Simulation summary

1. Ti<sub>2</sub>IrCuSn<sub>2</sub> (space group I-42d, No. 122), (102) surface plane: r2SCAN meta-GGA surface energy 1.9 J/m²
2. RbIr<sub>2</sub>As<sub>2</sub> (space group I4/mmm, No. 139): r2SCAN meta-GGA mass density 9.04 g/cm3, cohesive energy per atom 4.69 eV atom⁻¹, DOS(E<sub>F</sub>) 0.25 per eV per atom
3. delta-NiIn: r²SCAN+rVV10 atomic volume 15 Å3/atom
4. RbPbBr<sub>3</sub> (rubidium lead tribromide) (space group R-3, No. 148): r²SCAN+rVV10 mass density 4.40 g/cm3, signed distance to the hull of all other phases (positive above) 51 meV per atom, cohesive energy per atom 3.07 eV atom⁻¹